First-principles data

At the PET-MAD-S 1.6 (machine-learned potential) level, In3PAs2 [P3m1] shows a formation energy of -0.37 eV atom⁻¹.

At the PET-MAD-S 1.6 (machine-learned potential) level, ordered CdSn$_{0.5}$Ge$_{0.5}$P$_{2}$ [I$\bar{4}$] shows a formation energy of -0.17 eV atom⁻¹.

At the LAK level, Al$_{3}$CuN$_{2}$S$_{2}$ [P$\bar{4}$m2] shows a calculated band gap E$_{g}$ of 1.43 eV.

At the SevenNet-l3i5 (machine-learned potential) level, NiTa [P4/nmm] shows a bulk modulus of 246 GPa.

According to r2SCAN, As$_{2}$BaCu$_{2}$ [P4/nmm] has a DOS near E$_{F}$ (about ±0.2 eV) of 0.388 states/eV per atom.

According to SCAN0, Ba$_{2}$CuNiO$_{4}$ [C2/m] (-3% biaxial strain in the (001) plane) has a magnetic moment per atom of 0.12 μ_B/atom.

At the MACE-MPA-0 (machine-learned potential) level, SrPtSi3 [I4mm] (at 5 GPa) shows an atomic volume of 18.1 Å³ per atom.

At the LDA level, Ba$_{3}$BeN$_{2}$O [P4/mmm] shows a calculated band gap E$_{g}$ of 0.43 eV.

According to r²SCAN+D3(BJ), ordered AgBr$_{0.5}$I$_{0.5}$ [P4$_{2}$cm] (remark: without LO-TO splitting) has a highest Γ-point phonon frequency of 244 1/cm.

At the HSE06 level, NPdScTi$_{2}$ [I4/mcm] (remark: doubtful: it includes the strain energy of another functional's geometry) shows a formation energy of -1.23 eV atom⁻¹.

At the PET-OMat-S (machine-learned potential) level, CCaMnO$_{6}$Si [R3] shows a bulk modulus of 77 GPa.

At the r2SCAN level, CrRu$_{6}$Ti [P4/mmm] shows a DOS near E$_{F}$ (about ±0.4 eV) of 1.052 states/eV per atom and a largest normal-mode wavenumber at the simulation cell's Brillouin-zone center of 237.3 1/cm.

At the r2SCAN level, Ag$_{2}$BiCl$_{6}$Tl [R3] (+3% biaxial strain in the (0001) plane) shows a lowest Γ-point phonon frequency excluding acoustic modes (imaginary reported as negative) of 32.73 1/cm, a mean clamped-ion dielectric constant of 3.918, a long-wavelength index of refraction (isotropic average) of 1.979 and a double refraction (n$_{e}$ − n$_{o}$) of -0.082.

According to vdW-DF-C09, Cl$_{6}$Cs$_{2}$S [Fm$\bar{3}$m] has a formation energy of -1.65 eV atom⁻¹.

According to DD-RSH-CAM, K$_{2}$O [Pnma] has a calculated band gap E$_{g}$ of 5.46 eV.

At the LDA level, MgPt2Zn [P4/mmm] shows an atomic volume of 14.1 Å³ per atom.